Simulation summary

Q: What does PBEsol+U give for Cs2UI4Br2 (space group I4/mmm)?
A: The calculated band gap is 2.25 eV.

Q: What does LDA give for a Pb_{W} center in body-centered cubic W (1 of 54 replaced) (remark: doubtful: it includes the strain energy of another functional's geometry)?
A: The substitution energy is 2.94 eV.

Task: estimate the HSE06 result for a thin film exposing the (001) face of MgAs2 (about 8 Å thick, with phosphorus in place of the outermost arsenic).
Answer: calculated band gap 1.57 eV

Q: What does r2SCAN+rVV10 give for NiCu2Sn4 (space group C2/m, #12)?
A: The volume is 18.7 Å³ per atom.

Q: What does SCAN give for a neutral C interstitial in Mg3RhAg (space group Cmcm) (30-atom cell)?
A: The density of states within about 0.4 eV of the Fermi level is 0.377 states/eV per atom.

Q: What does r2SCAN give for a neutral Pt vacancy (site 1 of 3) in Pt5NiGe4 (space group Amm2) (30-atom cell, from the pure elements)?
A: The formation energy is 0.95 eV.

Task: estimate the PBEsol result for an Y_{Sr} center in BaSrTiNbO6 (space group F-43m, #216) (1 of 4 replaced) (remark: doubtful: the k-mesh, or the interpolation on it, may be too coarse).
Answer: density of states within about 0.4 eV of the Fermi level 0.239 states/eV per atom

Q: What does r2SCAN+SOC give for a Sc_{Al}⁰ center in ScHfAl4 (space group F-43m, #216) (48-atom supercell, elemental reference states) (remark: doubtful: it includes the strain energy of another functional's geometry)?
A: The formation energy is 1.62 eV.

Task: estimate the HSE06 result for the (100) surface of YTi2Ga2 (space group I4/mmm) (4.0 Å film).
Answer: calculated band gap 0.00 eV

Q: What does PBEsol give for ZnCN2(11-20) surface (space group R-3m, #166) (9.7 Å thin film)?
A: The surface energy is 0.43 J/m².

Q: What does HSE06 give for La6Al7(10-11) surface (space group R-3m, #166) (9.9 Å thin film)?
A: The work function is 2.84 eV.

Task: estimate the vdW-DF2 result for Ag4CuIn (space group P3m1).
Answer: density of states within about 0.2 eV of the Fermi level 0.250 states/eV per atom

Q: What does r2SCAN+SOC give for Hf2GaC(11-20) surface (space group P6_3/mmc, #194) (8.1 Å thin film)?
A: The density of states within about 0.2 eV of the Fermi level is 0.643 states/eV per atom.

Task: estimate the r2SCAN result for Hf2RuPdBi2(010) surface (space group I-42d, #122) (6.8 Å thin film).
Answer: work function 4.00 eV

Task: estimate the vdW-DF3-opt1 result for a Ca_{i}⁰ center in CaYZn10 (space group Pmmm, #47) (24-atom supercell, elemental reference states) (remark: doubtful: it includes the strain energy of another functional's geometry).
Answer: formation energy 2.01 eV

Q: What does HISS give for Ta3NbS8 (space group Immm, #71) (remark: doubtful: the cell and its end members may not have kept one structure)?
A: The energy of mixing from NbS2 and TaS2 in the P42/mnm structure is -3.219 meV/atom.

Q: What does rVV10 give for a neutral Pt interstitial in TiPt4Se10 (space group P-3m1) (45-atom cell, from the pure elements)?
A: The formation energy is 0.86 eV.

Q: What does MACE-MPA-0 (machine-learned potential) give for Y3LuNi16Cd4 (space group P-43m, #215)?
A: The shear modulus (Hill average) is 57.49 GPa, the Young's modulus (Hill average) is 149.9 GPa, the highest zone-centre vibration of the computed cell is 247.6 cm⁻¹, the energy of mixing from YNi4Cd and LuNi4Cd in the F-43m structure is 0.008 meV/atom, the Poisson's ratio (Hill average) is 0.304 and the longitudinal speed of sound in a polycrystal is 4.833 km/s.

Task: estimate the LDA result for a Pt_{Ir} center in IrAl6Si2 (space group P31m, #157) (1 of 6 replaced) (remark: doubtful).
Answer: density of states within about 0.4 eV of the Fermi level 0.273 states/eV per atom

Task: estimate the HSE12 result for Pb5Se2Te3(100) surface (space group I4/mmm, #139) (4.5 Å thin film).
Answer: electron affinity 3.21 eV

Q: What does PBEsol give for SrAu2Sn2(010) surface (space group P2_1/m, #11) (9.2 Å thin film)?
A: The density of states within about 0.2 eV of the Fermi level is 0.493 states/eV per atom.

Task: estimate the HSE06 result for the (010) surface of CsTlTeSe2 (space group C2/m) (8.1 Å film).
Answer: ionization potential 4.12 eV

Task: estimate the r2SCAN result for a C_{N} center (next to 4 Ti and 2 Zr) in ZrTi2MoN2 (space group P2/m, #10) (1 of 8 replaced).
Answer: density of states within about 0.4 eV of the Fermi level 0.496 states/eV per atom

Task: estimate the r2SCAN+D3(BJ) result for ZrVI6 (space group P-31m, #162) (remark: not the ground state).
Answer: lattice constant a 7.220 Å and lattice constant c 6.751 Å